Simulation summary

BiAs3Se6 [P21/m] by PBEsol => cell volume per atom 24.7 A^3/atom
rhombohedral ordered Ba0.5Sr0.5F [R-3m, #166] by r2SCAN => cell volume per atom 28.4 A^3/atom
monoclinic Ba4AgGe [C2/c, #15] by PET-OMAD-S (machine-learned potential) => cell volume per atom 40.8 A^3/atom
orthorhombic HfZr2Ni4Ge2Si2 [Immm, #71] by GAM => cell volume per atom 14.2 A^3/atom
tetragonal Fe4Pd3Ni [I4/mmm, #139] by SevenNet-0 (machine-learned potential) => cell volume per atom 13.3 A^3/atom
La6C2N [C2/m] by PET-OMAD-S (machine-learned potential) => cell volume per atom 25.6 A^3/atom
monoclinic InGa4P3NSb [Cm, #8] by PET-OMat-S (machine-learned potential) => cell volume per atom 21.3 A^3/atom
triclinic SiAsS [P-1, #2] by HSE06+D3 => cell volume per atom 23.9 A^3/atom
tetragonal Pd4CuIn3 [P4/mmm, #123] by PBEsol => cell volume per atom 16.1 A^3/atom
orthorhombic Ti4Au4AlIn3 [Imm2, #44] by SG4 => cell volume per atom 17.5 A^3/atom
monoclinic Hf2ZrTi2S10 [C2/m, #12] by SevenNet-0+D3(BJ) (machine-learned potential) => cell volume per atom 20.1 A^3/atom
monoclinic HgZn4SeS3Te [Pm, #6] by PET-OMat-S+D3(BJ) (machine-learned potential) => cell volume per atom 22.7 A^3/atom